First-principles data

With r2SCAN meta-GGA, we obtain for CrSnO4 (P21/c) a maximum local spin moment of 0.000 μB. Calculations on La4Fe3O10 (I4/mmm) with r2SCAN meta-GGA (remark: doubtful) yield a maximum local spin moment of 3.423 μB. Calculations on K2MnVF8 (P2/c) with PBE+U yield a maximum local spin moment of 3.860 μB. Calculations on Eu2PtCu2Si5 (Ibam) with PBE+U yield a maximum local spin moment of 6.680 μB. Calculations on Ni9Al2Ge (P4/mmm) (+1.5% biaxial strain in the (100) plane) with r2SCAN meta-GGA yield a maximum local spin moment of 0.389 μB. Calculations on HfRuN2 (P4/mmm) with HSE06 hybrid DFT (remark: doubtful: the k-mesh, or the interpolation on it, may be too coarse) yield a maximum local spin moment of 0.323 μB. Calculations on Ce2TaPO8 (Cm) with HSE06+D3(BJ) yield a maximum local spin moment of 0.938 μB. With r2SCAN meta-GGA, we obtain for Ni4CrGeO8 (F-43m) a maximum local spin moment of 1.690 μB.